DFT results

We ran DFT-r2SCAN on a neutral vacant Sc site (VSc) in trigonal ScInAlN3 (P-3m1, #164) (supercell of 48 atoms) and found that its net spin moment of the cell is 3 μB and its largest spin moment on one atom is 0.445 μB.

We ran WC on the hexagonal CsZrBr3 (10-10) surface (P63/mmc, #194) (6.9 Å thin film) and found that its work function is 2.38 eV.